Calculations on Mg2N3Ta [Cmc21] with r2SCAN yield a shear modulus of 57 GPa and a Young's modulus of 150 GPa.

With r2SCAN+rVV10, we obtain for CaAl2O4 [P21/m] a shear modulus of 102 GPa and a Young's modulus of 256 GPa.

With r2SCAN, we obtain for V3PN [Cmcm] a shear modulus of 120 GPa and a Young's modulus of 311 GPa.

With r2SCAN+U, we obtain for Fe3GaLi4O8 [P-4m2] a shear modulus of 91 GPa and a Young's modulus of 224 GPa.

Calculations on Sr3Ir4Pb13 [Pm-3n] with r2SCAN yield a shear modulus of 28 GPa and a Young's modulus of 74 GPa.

Calculations on O4SnTi [P-421m] with r2SCAN yield a shear modulus of 107 GPa and a Young's modulus of 275 GPa.

Calculations on ScAl2CON [R3m] with r2SCAN yield a shear modulus of 133 GPa and a Young's modulus of 324 GPa.

Calculations on ordered CdTe0.2Se0.8 [P3m1] with r2SCAN yield a shear modulus of 15 GPa and a Young's modulus of 40 GPa.

With r2SCAN+U, we obtain for CrGaNiO4 [P4122] a shear modulus of 90 GPa and a Young's modulus of 236 GPa.

Calculations on BiSbTe4Tl2 [P2/m] with r2SCAN+rVV10 yield a shear modulus of 21 GPa and a Young's modulus of 53 GPa.

With r2SCAN+rVV10, we obtain for KHCO3 [P21/c] a shear modulus of 12 GPa and a Young's modulus of 31 GPa.

With PBEsol, we obtain for La2Rh6B [Fm-3m] a shear modulus of 67 GPa and a Young's modulus of 178 GPa.